Simulation summary

Formula  Space group  Method  Shear modulus [GPa]  Young's modulus [GPa]  Poisson ratio  Density [g/cm³]  Hydrostatic bulk modulus [GPa]  Universal anisotropy index
Sc$_{4}$Rh$_{2}$CuGa  R$\bar{3}$m, No. 166  DFT (r2SCAN)  42.6  114  0.34  6.25  118  0.26
Ni$_{6}$GaGe  P4/mmm, No. 123  DFT (r2SCAN)  101  260  0.29  9.28  209  0.37
Sc$_{2}$Zr$_{3}$Ru$_{2}$  C2/m, No. 12  DFT (r2SCAN)  33.8  91.2  0.35  6.46  100  0.75
Al4SnTe7  Pmn21  r2SCAN+rVV10  13.3  33.0  0.24  4.57  21.4  0.57
Mg$_{2}$ZrZn  P4mm, No. 99  DFT (r2SCAN)  40.9  100  0.23  4.24  60.9  0.86
Mn2FeV3(PO4)6  P1  r2SCAN+U  58.3  154  0.32  3.37  144  0.15
Zr$_{3}$NiIrAuAl$_{3}$  P$\bar{6}$, No. 174  DFT (r2SCAN)  76.8  198  0.29  8.57  154  0.57
TiCoIrSn  F$\bar{4}$3m, No. 216  DFT (r2SCAN)  71.6  191  0.34  11.4  195  1.4
laitakarite (Bi$_{4}$Se$_{3}$)  -  r2SCAN+rVV10  20.3  51.8  0.27  8.30  35.6  2.1
Ca$_{2}$InSn$_{2}$  P4/mbm, No. 127  DFT (r2SCAN)  22.5  57.3  0.28  5.01  42.5  1.4
Y3Mg3PdPtCu  P-6  DFT (r2SCAN)  24.2  65.7  0.36  6.09  75.6  0.59
Sc$_{3}$Ni$_{4}$Ge$_{2}$Si$_{2}$  Immm, No. 71  DFT (r2SCAN)  96.1  236  0.23  5.97  145  0.05
HfFeC  P-62m  DFT (r2SCAN)  149  366  0.23  12.2  225  0.10
Ag$_{2}$NiFeF$_{7}$  Imma, No. 74  r2SCAN+U  29.5  79.4  0.34  5.30  84.1  0.23
RuIrPd  P3m1, No. 156  DFT (r2SCAN)  128  333  0.30  15.6  283  0.66
Pd$_{5}$SnSb  P4/mmm, No. 123  DFT (r2SCAN)  39.5  109  0.38  10.6  150  0.97